compound  symmetry  system  functional  remark  result
bare TiN(100)  -  reaction MoO2Cl2 → MoO2Cl2* (between the inhibitors) at a full inhibitor layer of butylamine (bound by BuNH2 → C4H10N* + ½ H2; 5.6 per nm²), 1.78 nm² cell  rev-vdW-DF2//r²SCAN+rVV10  not checked against measurements  reaction energy with the products still adsorbed, referenced to the separated reactants -2.55 eV
amorphous InGaZnO₄ generated with a cooling rate of 270 K/ps  -  Zn atom (with a share of the trapped electrons; neighbours O at 1.85, 2.08 and 2.13 Å; nearest metal In at 2.53 Å; 4.87 Å from the defect) at interstitial H (charge -1; as a hydroxyl; nearest metals Zn at 2.1 Å, Ga at 2.3 Å, Ga at 2.5 Å, In at 2.9 Å and In at 3.2 Å)  r2SCAN  such values missed their lab check; a learned potential made the glass; metals trap two of the electrons, and in HSE06 such forms are almost never as stable as charge +1; includes a lasting rearrangement of the glass  ⁶⁷Zn NQCC (C_Q) -29.0 MHz; η_Q 0.43
the gas-phase protolysis WF6 + HCl → WClF5 + HF  -  -  ωB97X-D3(BJ)  -  ΔS‡ (298 K, 1 bar, singlet path, vs. separated reactants) -130.1 J/(mol K); ΔZPE‡ (singlet, relative to separated reactants) 2.6 kJ mol⁻¹
the aqueous reaction HF + SiH(GeH3)2(SiH3) → SiF(GeH3)2(SiH3) + H2  -  undissociated molecules at 1 mol/L in pure water, no explicit solvent  ωB97M-V/C-PCM//B3LYP-D4  checked against only a few measurements  Δ_rG(25 °C) -72.4 kJ mol⁻¹
*CH₃CC + *O → *CH₂CC + *OH on Cu(111)  -  -  harmonic transition-state theory on r²SCAN+rVV10//rev-vdW-DF2  the same calculation in rev-vdW-DF2 missed its lab check on barriers  log10 of the site-normalized forward rate constant in s⁻¹ at unit coverages, 200 °C 7.2; log10 of the site-normalized forward rate constant in s⁻¹ at unit coverages, 300 °C 8.0; log10 of the site-normalized forward rate constant in s⁻¹ at unit coverages, 400 °C 8.6; log₁₀(k_−1/s⁻¹), reverse step, per site with θ = 1 for each reacting adsorbate, T = 300 °C 8.3
ligand redistribution NbI₅(g) + SiH₂Cl₂(g) → NbClI₄(g) + SiH₂ClI(g)  -  -  ωB97M-V//ωB97X-D3(BJ)  not checked against measurements  ΔH‡ (298 K, singlet path, vs. separated reactants) 71.8 kJ mol⁻¹
hydroxylated ZrO₂ (monoclinic) (1̄11), 4.5 bridging OH/nm^2  -  reaction O-H* + GaMe3 → O-GaMe2* + CH4 (first ligand exchange), 1.33 nm² surface cell  transition-state theory on HSE06-D3(BJ)//r²SCAN+rVV10  r2SCAN+rVV10 missed its lab check on barriers  base-10 logarithm of the per-site rate (s⁻¹, per free site) of barrier crossing from the gas at 1 Torr and 300 °C 2.6; base-10 logarithm of the per-site rate (s⁻¹, per free site) of barrier crossing from the gas at 1 Torr and 400 °C 2.1; log10 of the rate constant in s⁻¹ from the adsorbed state at 100 °C -0.8; log10 of the rate constant in s⁻¹ from the adsorbed state at 200 °C 2.0; log10 of the rate constant in s⁻¹ from the adsorbed state at 300 °C 3.8; log10 of the rate constant in s⁻¹ from the adsorbed state at 400 °C 5.1
rutile TiO₂ with 1 Ti replaced by Al and 1 O by Cl in a supercell of 16 formula units  -  lowest-energy arrangement identified, zero stress, space group Cm (No. 8), axes of the ideal rutile cell with a ≤ b  LDA  not checked against measurements; the rutile cell can't hold a distortion that may lower it; the cell is polar, so this may be a frozen ferroelectric's response; undoped rutile TiO2 comes out much too soft; includes local shifts around the defects  ionic polarization P_ion (nominal charges) 5.2 μC cm⁻²
bare, unpassivated (001) surface of the C54 polymorph of TiSi₂  -  surface Ti atom (bonded to H and 8 Si, and to C and Al of the adsorbate; 0.1 Å above the adsorbate-free surface's top heavy atom) beside intact adsorbed AlMe3, surface concentration Γ = 0.64 nm⁻²  r²SCAN ΔSCF on r²SCAN+rVV10 geometries  its lab check passed, but had no case like this; the thin slab distorts; the surface is metastable, as it has a lower form; its calibration, in a metal, may not carry over; a bond of the surface opens  BE(Ti 2p3/2) relative to the Fermi edge with single-line experimental calibration 454.06 eV
isolated Zn atom on defective free-standing ML 1T-ZrS₂ (one V_S, upper S sublayer)  -  -  r²SCAN+rVV10  this method missed its lab check  binding energy at the global-minimum site with respect to the free atom, positive if bound 1.08 eV; transition-state energy relative to the isolated atom, for passage through the sheet 0.56 eV; energy relative to bulk Zn at its deepest site 0.60 eV; energy of the penetration transition state referenced to bulk Zn 2.25 eV; energy relative to an adatom on the pristine sheet at its deepest site -0.75 eV; relative energy of the pass-through transition state (zero: adatom on pristine sheet) 0.89 eV
4H-SiC  -  fluorine–vacancy defect pair (F_C–V_Si), hexagonal (h) Si site and quasicubic (k) C site, spin moment 1 μB (q = -2) and 0 μB (q = -3), metastable at q = -3  HISS  such values missed their lab check  photoluminescence linewidth at 0 K for recombination of a valence-band hole with the defect in charge state -3 0.43 eV
*W(CO)₆ + *O → *W(CO)₅ + *CO₂ on W(110)  -  -  rev-vdW-DF2  DFT didn't follow the whole path  d_TS(W-C), breaking bond 2.04 angstrom; C–O distance in the transition state, forming bond 2.79 angstrom; magnitude of the TS imaginary frequency with the slab atoms held fixed 40 cm^-1; Q_ads^TS (Bader, net) -1.37 e; zero-point vibrational energy correction to the forward reaction barrier -0.03 eV
iridium-doped penta-PdSe₂ monolayer, iridium on the palladium site, free-standing  -  -  HSE06  such values missed their lab check  transition level ε(0/+1) measured from the VBM -0.25 eV; transition level ε(0/+1) measured down from the CBM 2.46 eV; absolute (+1/0) transition level (vacuum level = 0) -6.23 eV; transition level ε(-1/0) measured from the VBM 1.43 eV; transition level ε(-1/0) measured down from the CBM 0.78 eV; absolute (0/-1) transition level (vacuum level = 0) -4.54 eV
InGaZnO4 (R3m) with Al on 11.1% of the Zn sites (1.4×10²¹ cm⁻³)  -  crystal with Ga and Zn in separate layers, periodic array of neutral dopants, at the undoped r2SCAN lattice, no spin-orbit coupling  LAK on r²SCAN geometries  not checked against measurements  Fermi level relative to the conduction band minimum 1.298 eV
the reaction CH4* → CH3* + H* on Rh(211)  -  -  rev-vdW-DF2  this method missed its lab check  transition-state energy relative to the adsorbed reactant 0.46 eV; E_TS relative to the gas-phase reactant 0.22 eV
unsupported (100) slab of rutile TiO₂ (space group P42/mnm) containing 3 cation layers  -  unpassivated  HSE06 on r²SCAN+rVV10 geometries  not checked against measurements; the k-mesh can miss a band edge  ionisation energy (mean of both faces) 8.88 eV; average electron affinity (EA) of the top and bottom surfaces 5.11 eV; calculated band gap (counting any surface states) 3.77 eV
gas-phase dissociation SeH(vinyl)⁺ → SeH⁺ + C2H3  -  -  ωB97M-V//ωB97X-D3(BJ)  not checked against measurements  dissociation energy D_0 4.30 eV
an isolated pair of neutral He and Ta atoms  -  lowest electronic state found, relative to the separate atoms  scalar-relativistic r²SCAN  not checked against measurements; lacks spin-orbit coupling, which matters here  potential energy of interaction with the atoms 2 Å apart 0.427 eV; potential energy of interaction with the atoms 2.2 Å apart 0.310 eV; potential energy of interaction with the atoms 2.4 Å apart 0.229 eV; potential energy of interaction with the atoms 2.6 Å apart 0.167 eV; potential energy of interaction with the atoms 2.8 Å apart 0.119 eV; potential energy of interaction with the atoms 3 Å apart 0.083 eV
chlorine-assisted abstraction N₂H₄* + Cl* → NH₂NH* + HCl* on Mo(110) precovered with 8.9 Cl per nm²  -  surface cell area 1.12 nm²  rev-vdW-DF2  this method missed its lab check on clean surfaces' barriers; the barrier may be too high, as the path starts above the reactants' lowest state; the layer rearranges into a higher form than its reference, and a lower one may exist; it binds differently on the clean surface; the clean surface's value is doubtful  change in transition-state energy from the clean surface, with both energies relative to the gas 1.53 eV
osmium silicide (OsSi)  Pm3̄m  -  PBEsol + defect scattering theory  not checked against measurements; may not be converged with the cell's size; spin-orbit coupling would change it  ρ_0 per at.% excess Os (dilute limit, Si vacancies) 15.0 μΩ cm; ρ_0 per at.% excess Si (dilute limit, Os vacancies) 8.42 μΩ cm
ligand redistribution TiI₄(g) + Zn(C₂H₅)₂(g) → Ti(C₂H₅)I₃(g) + Zn(C₂H₅)I(g)  -  -  r²SCAN-D4//ωB97X-D3(BJ)  not checked against measurements  ΔH_r(T = 298 K) -29.4 kJ mol⁻¹
thermal ALD, film: CoSi₂, starting surface: CoSi₂(111), Si-terminated, pulse sequence: Co₂(CO)₈, SiH₂Cl₂  -  doses: 10 Pa for 2 s then 100 Pa for 10 s, with 5 s purges  a mean-field microkinetic model on r²SCAN+rVV10//rev-vdW-DF2 (worse than guessing on published processes)  this model missed its lab check; growth from the precursor alone may be false; the model has no sink for the precursor's carbon, so any that stays limits growth; some by-products' volatility is assumed; no growth of CoSi2, with solid C favoured; that may be false, as this functional puts deposition too far uphill  net number of Co atoms deposited per unit area per cycle at 200 °C 0.00 atoms/nm²; net number of Si atoms deposited per unit area per cycle at 200 °C 0.00 atoms/nm²
low-cristobalite SiO₂(101) (single-silanol coverage: 4.9 nm⁻²)  -  band of the O-H stretch of weakly hydrogen-bonded OH bonded to Si (the higher in wavenumber of 2 such; 2 modes per cell) at the reacting site before the step O-HfCl3* + N2H4 → O-HfCl2(NHNH2)* + HCl (earlier: HfCl4 binds at O-H and loses Cl as HCl), cell area 1.6 nm²  r²SCAN+rVV10  such values missed their lab check in r2SCAN+rVV10  intensity-weighted band centre (harmonic) 3780 cm^-1; harmonic frequency with H replaced by D 2754 cm^-1
a 6-atom Mo cluster on a free monolayer of MoS2, with one top S in 16 missing  -  lowest flat-lying form  r²SCAN+rVV10  the flat form isn't level  shortest Mo-Mo bond length in the cluster 2.20 angstrom; minimum distance to surface S atoms 2.43 angstrom; cluster charge by Bader (QTAIM) partitioning 1.94 e; cluster-projected net spin moment, Hirshfeld scheme 0.0 μ_B; energy to detach the cluster from the support with its shape held frozen (positive if bound) 8.54 eV
AlHI* → AlI* + H* on Al/Sc-terminated Al₃Sc(111)  -  -  r²SCAN+rVV10//rev-vdW-DF2  the same calculation in rev-vdW-DF2 missed its lab check; no saddle, as the path falls straight to the products  E_max(proposed path) − E(adsorbed reactant) 0.32 eV
3C-GaP  -  arsenic interstitial defect  HSE06  -  r_min(As–P), charge state q = 0 2.30 angstrom; r_min(As–Ga), charge state q = -1 2.29 angstrom
gaseous CF3C(O)CCOH  -  -  PBE0-D3(BJ)  -  r_max(C–F) 1.34 angstrom
O-vacancy defect in amorphous Ga₂O₃  -  averaged across sites  DD-PBE0  a learned potential made the glass; may be too deep; leaves out levels buried in the valence band, so may be too shallow  filled KS defect level referenced to the conduction-band minimum, charge 0 -3.61 eV
loss of one N atom from adsorbed CH₃N to the surface, forming CH₃* and N*, on Si-terminated TaSi₂(101̄2)  -  -  optB88-vdW//rev-vdW-DF2  not checked against measurements; the surface itself rearranges  reaction energy for separately adsorbed reactants and products -0.28 eV
the gas-phase dissociative ionization e⁻ + AlCl2(NSi2H6) → AlCl(NSi2H6)⁺ (rearranged) + Cl + 2 e⁻  -  -  CCSD(T)//ωB97X-D3(BJ)  not checked against measurements  0 K thermochemical limit for the reaction 11.88 eV
gaseous CHF=CH⁺  -  singlet, rearranged, cation of: 2-fluorovinyl radical  ωB97X-D3(BJ)  -  zero point energy (ZPE) 0.819 eV; lowest harmonic frequency 334 cm^-1; highest harmonic vibrational frequency 3174 cm^-1
RhAl intermetallic  Pm3̄m  carbon atoms inserted at random interstitial positions, N_defects/N_sites = 2.8/100  r²SCAN on PBEsol geometries  a cell changed shape, which a film might not allow  approximate Rh share of the projected DOS at the Fermi level 95 %; approximate Al share of the projected DOS at the Fermi level 4 %; approximate C share of the projected DOS at the Fermi level 1 %